Formula; Symmetry; Case; Method; Remark; Principal ¹⁷O hyperfine value (smallest in size) [MHz]; Principal ¹⁷O hyperfine value (middle in size) [MHz]; Principal ¹⁷O hyperfine value (largest in size) [MHz]; Core-polarization part of the isotropic ¹⁷O hyperfine coupling [MHz]
monoclinic HfO2; P21/c; Lu on Hf's site, charge +1, spin 1, about C1 symmetry, nucleus: O with 3 Hf at 2.04 to 2.17 Å, 2.72 Å from the atom with the most spin; HSE; a lower, rearranged state exists; -0.28; 0.35; -18.4; 5.34